Mo3Al (Pm-3n), Ru migration by the vacancy mechanism, on Mo's site, paired with a vacancy of Mo / RPBE on r2SCAN geometries (remark: not checked against measurements; an upper bound; activation energies built on it missed their lab check) / migration energy along [001]: 3.14 eV / upper bound on the migration barrier for three-dimensional diffusion: 3.25 eV / E_saddle,max (solute hops) − E_min (solute–vacancy pair): 2.90 eV
initially clean α-Al2O3(0001) after substitution of O by 2 F (7.3 nm⁻²), recoil ejection of AlF from the surface, outward-normal kick to the whole AlF group incl. shared ligands, 2 Al-O, 3 Al-F and 1 F-Al bonds to the surface, Al 1.30 Å below the highest atom, 1.37 nm² cell, 0 K, one trajectory, 8.921 eV recoil, departing fragment = kicked atoms plus ligands that stayed on them, minus any that broke away / r2SCAN molecular dynamics (remark: may be off, as the trajectory didn't conserve energy well) / sphere-projected magnetic moment of the leaving fragment at 119.73 fs: 0.00 μB / sphere-projected magnetic moment of the leaving fragment at 210.29 fs: 0.00 μB
β-Si3N4(0001), surface coverage 6.0 NH2 nm⁻² and 6.0 NH nm⁻², reaction N-Zr(NEtMe)3* + NH3 → N-Zr(NH2)(NEtMe)2* + HNEtMe (co-reactant's ligand exchange; following N-H* + Zr(NEtMe)4 → N-Zr(NEtMe)3* + HNEtMe; the grafted Zr is bonded to one NH and one NH2 of the surface), periodic surface cell, 1.50 nm² / transition-state theory on HSE06-D3(BJ)//r2SCAN+rVV10 (remark: r2SCAN+rVV10 missed its lab check on barriers) / log10 k (s⁻¹) for barrier crossing from the adsorbed state, 300 °C: 5.9 / log10 k (s⁻¹) for barrier crossing from the adsorbed state, 400 °C: 7.0
Ge4SeS3 (P-1), C incorporated on the Ge sublattice, ordered alloy, Wyckoff 2i, site coordination 2 S + 1 Se, d_avg = 2.47 Å / DD-RSH-CAM (remark: a charge may not be stable) / lower end of the stable charge-state range: -2 e
low-density a-InGaZnO4 (ρ = 4.75 g/cm³), Ga atom (with a share of the trapped electrons; neighbours O at 1.82, 1.86 and 1.91 Å; nearest metal In at 2.63 Å; 1.71 Å from the defect) at an O vacancy (charge 0; the missing O was bonded to 2 In and 1 Ga; nearest metals In at 1.5 Å, Ga at 1.7 Å, Zn at 2.5 Å, In at 2.7 Å and Ga at 3.0 Å) / HSE06 on r2SCAN geometries (remark: such values missed their lab check; a learned potential made the glass; includes a lasting rearrangement of the glass; the sign means little, as η is near 1) / gallium-71 quadrupolar coupling C_Q: 14.1 MHz / EFG asymmetry parameter η: 0.82
amorphous InGaO_x (In/Ga = 2/1), O atom (bonded to 2 In and 1 Ga; 3.17 Å from the defect) at an O vacancy with one H 2.6 Å away (charge -1; as H on metal; the missing O was bonded to 2 In and 1 Ga; the metals nearest to the vacant site are In at 1.4 Å, In at 1.9 Å, Ga at 2.2 Å, In at 3.4 Å and In at 3.4 Å) / HSE06 on r2SCAN geometries (remark: such values missed their lab check; a learned potential made the glass; metals trap two of the electrons, and in HSE06 such forms are almost never as stable as charge +1) / ¹⁷O quadrupole coupling constant (C_Q): 4.80 MHz
tantalum(IV) carbide (Fm-3m), freestanding [100]-oriented nanowire, 1.01 nm in diameter,, modeled as a periodic Ta16C16 cell of 32 atoms / r²SCAN (remark: this method missed its lab check on elements' work functions) / workfunction ϕ: 3.63 eV
hydroxylated m-HfO2(-111) with 2.3 terminal and 2.3 bridging OH groups per nm², band of the O-H stretch of OH bonded to Hf and Zr (one mode per cell) at the reacting site after the step O-H* + ZrCl4 → O-ZrCl3* + HCl, supercell cross-section 1.3 nm² / PBEsol (remark: not checked against measurements; the product may have lower forms) / IR intensity per cell with the field normal to the surface: 0.2 km/mol
aqueous cleavage of the Si-Cl bond of Si(SiH3)3-Cl (a cluster model of silicon after a halogen's etch) by HO2⁻ (keeping its O-O bond), with 3 extra explicit water molecules and 1 M etchant, via an associative route / ωB97M-V/SMD//B3LYP-D4 (remark: this method missed its lab check; no saddle was found, so a constrained structure stands in for it) / electronic energy change from the isolated reactants to transition state 2 (Si-Cl bond dissociation): -124.9 kJ/mol
reactant adduct in the vapor-phase ligand-exchange step Al(CH3)2Cl + SnCl4 → Al(CH3)Cl2 + Sn(CH3)Cl3, S = 0 / PW6B95-D3(BJ)//ωB97X-D3(BJ) (remark: not checked against measurements) / H − H(separated reactants) at 298 K: -40.4 kJ/mol
parallel bilayer of boron phosphide in Ab Ab stacking, anion positions in capital letters, lowest atomic plane first / LDA (remark: not checked against measurements) / energy relative to Ab Bc stacking: 55.52 meV per unit cell / interlayer gap Δz between the interfacial atomic planes: 4.130 Å
gaseous CoBr(CO)2, name: bromodicarbonylcobalt / binary-encounter-Bethe (BEB) theory on G0W0 levels//ωB97X-D3(BJ) (remark: not checked against measurements) / Maxwellian EII rate coefficient at kT_e = 2 eV: 4.9e-16 m³/s / Maxwellian EII rate coefficient at kT_e = 3 eV: 3.4e-15 m³/s / Maxwellian EII rate coefficient at kT_e = 5 eV: 1.9e-14 m³/s / Maxwellian EII rate coefficient at kT_e = 10 eV: 9.1e-14 m³/s